Q: What does HSE06 hybrid DFT give for a defect pair of an As atom occupying a N lattice site and a Mn atom occupying a Ga lattice site in GaN (charge 0, spin 2, about C3v symmetry, nucleus: Ga with 4 N at 1.92 to 1.99 Å, 2.8 Å from the atom with the most spin, mean of 3 alike) (remark: the isotropic part lacks core polarization)?
A: The Fermi contact term for ⁶⁹Ga is 4.60 MHz and the axial hyperfine coupling constant b of ⁶⁹Ga (with A∥ = a + 2b) is 0.65 MHz.